- CdIn2SnP4 (I-42m), temperature: 300: r²SCAN+rVV10 LTC in the direction of easiest heat flow at 300 K from the phonon Boltzmann equation at the r2SCAN level 26.51 W/m·K, r2SCAN-BTE orientationally averaged lattice thermal conductivity at 300 K in the isotopically pure limit 27.42 W/m·K, four-phonon contribution to the total scattering rate of heat-carrying phonons at 300 K (BTE, r2SCAN) 19.4 %, κ-weighted median phonon MFP (r2SCAN, BTE, 300 K) 458.5 nm, a-axis lattice thermal conductivity at 300 K (r2SCAN, phonon BTE) 26.51 W/m·K, κL along b at 300 K (r2SCAN, phonon BTE) 26.51 W/m·K
- MgCd2ZnTe4 (I-4): r²SCAN+rVV10 LTC in the direction of easiest heat flow at 300 K from the phonon Boltzmann equation at the r2SCAN level 4.85 W/m·K
- Os1 Sb1 Te1 (P2_1/c): r²SCAN+rVV10 LTC in the direction of easiest heat flow at 300 K from the phonon Boltzmann equation at the r2SCAN level 23.69 W/m·K
- Ga2 Ge1 Mg1 N4 (I-42m): r²SCAN LTC in the direction of easiest heat flow at 300 K from the phonon Boltzmann equation at the r2SCAN level 89.56 W/m·K, lattice thermal conductivity enhancement on isotopic purification at 300 K (r2SCAN) 8.8 %
- Po2 Rb1 Sc1 (R-3m): r²SCAN LTC in the direction of easiest heat flow at 300 K from the phonon Boltzmann equation at the r2SCAN level 2.36 W/m·K
- Be1 Cd1 Se2 (I-42d): r²SCAN LTC in the direction of easiest heat flow at 300 K from the phonon Boltzmann equation at the r2SCAN level 7.62 W/m·K
- ordered CdSe0.8S0.2 (I-4), temperature: 300: r²SCAN+rVV10 LTC in the direction of easiest heat flow at 300 K from the phonon Boltzmann equation at the r2SCAN level 6.17 W/m·K, r2SCAN-BTE orientationally averaged lattice thermal conductivity at 300 K in the isotopically pure limit 5.97 W/m·K, 4ph share of heat-carrying phonon scattering at T = 300 K in vdW-corrected r2SCAN 40.2 %, κ-weighted median phonon MFP (r2SCAN, BTE, 300 K) 171.3 nm, a-axis lattice thermal conductivity at 300 K (r2SCAN, phonon BTE) 6.17 W/m·K, κL along b at 300 K (r2SCAN, phonon BTE) 6.17 W/m·K
- Ga4 Ge1 Sb2 Se1 (I-42m): r²SCAN LTC in the direction of easiest heat flow at 300 K from the phonon Boltzmann equation at the r2SCAN level 9.15 W/m·K, r2SCAN-BTE orientationally averaged lattice thermal conductivity at 300 K in the isotopically pure limit 9.01 W/m·K, four-phonon contribution to the total scattering rate of heat-carrying phonons at 300 K (BTE, r2SCAN) 10.0 %, κ-weighted median phonon MFP (r2SCAN, BTE, 300 K) 90.8 nm, a-axis lattice thermal conductivity at 300 K (r2SCAN, phonon BTE) 9.15 W/m·K, κL along b at 300 K (r2SCAN, phonon BTE) 9.15 W/m·K
- zinc-blende aluminum arsenide: r²SCAN LTC in the direction of easiest heat flow at 300 K from the phonon Boltzmann equation at the r2SCAN level 101.82 W/m·K
- calcite-type gallium borate (R-3c): r²SCAN LTC in the direction of easiest heat flow at 300 K from the phonon Boltzmann equation at the r2SCAN level 17.51 W/m·K
- K2 N2 Si1 (Ibam): r²SCAN LTC in the direction of easiest heat flow at 300 K from the phonon Boltzmann equation at the r2SCAN level 18.26 W/m·K
- ZrGeO4 (I41/a), temperature: 300: r²SCAN LTC in the direction of easiest heat flow at 300 K from the phonon Boltzmann equation at the r2SCAN level 14.97 W/m·K, r2SCAN-BTE orientationally averaged lattice thermal conductivity at 300 K in the isotopically pure limit 13.41 W/m·K, four-phonon contribution to the total scattering rate of heat-carrying phonons at 300 K (BTE, r2SCAN) 1.9 %, κ-weighted median phonon MFP (r2SCAN, BTE, 300 K) 32.0 nm, a-axis lattice thermal conductivity at 300 K (r2SCAN, phonon BTE) 14.97 W/m·K, κL along b at 300 K (r2SCAN, phonon BTE) 14.97 W/m·K